First-principles data

Formula  Space group  Functional  Result  experiment
skutterudite IrSb₃  -  r2SCAN  speed of sound for longitudinal waves 4.69 km s⁻¹  longitudinal speed of sound 4675 m/s, or 4.675 km/s (skutterudite, 298 K, ultrasonic)
Fe₁₄Y₂B  P4₂/mnm, No. 136  PBE  speed of sound for longitudinal waves 5.76 km s⁻¹; transverse sound speed c_T 3.19 km s⁻¹; Debye temp. 446 K  Debye temperature 429 K (298 K)